1. Fe4PtNi [Cmmm]: PBEsol unit cell dimension a 3.553 Å, cell parameter along the b axis 11.23 Å, cell length c 3.568 Å, density 11.13 g/cm3, ⟨d_NN⟩ 2.517 Å, shortest center-to-vertex distance in the Ni coordination polyhedron 2.517 Å
2. HfS4Sn [P2/m, No. 10], same cell size and shape as SnPtS4: rVV10 electronic density of states near the Fermi level (within about 0.2 eV) 0.107 states/eV per atom
3. Heusler Co2MnSi, +1.6% isotropic strain within the (001) plane: PBEsol electronic density of states near the Fermi level (within about 0.2 eV) 0.311 states/eV per atom, average band velocity magnitude at E_F 5.027 10⁵ m/s, spin polarisation of the electronic states near the Fermi level 96.77 %, maximum spin magnetic moment on a single atom 2.949 μ_B, E(ε) − E(0) 5.163 meV/atom, average in-plane stress (tensile positive) 5.021 GPa [expt.: unstrained Co2MnSi (Heusler, Fm-3m): ordered moment = 3.57 μB (for Mn)]
4. Bi2Mn6Ni [P-62m, No. 189]: PBEsol V/N 16.2 Å³ per atom
5. NbS2Se4W2 [P3m1, No. 156]: r2SCAN+rVV10 (remark: doubtful: it includes the strain energy of another functional's geometry) ΔE_f -0.81 eV/atom
6. Bi4Br3Ca4IO8 [Cm, No. 8], -0.5% isotropic strain within the (010) plane: r2SCAN harmonic average of the effective mass of holes over crystal directions 1.814 mₑ, E(ε) − E(0) 0.429 meV/atom, average in-plane stress (tensile positive) -0.477 GPa
7. lead metaantimonate [P-31m, No. 162], ε_[1-100] = +1.5%, uniaxial: r2SCAN average electron effective mass 0.42 mₑ
8. AlCa5Mg4 [P4/mmm, No. 123]: PET-OMAD-S (machine-learned potential) stiffness matrix element C44 27.92 GPa, Voigt-Reuss-Hill Poisson ratio ν_VRH 0.260, aggregate compressional wave velocity V_P 5.114 km s⁻¹, transverse elastic wave velocity in the polycrystal 2.911 km s⁻¹, θ_D from the mean sound velocity 314.0 K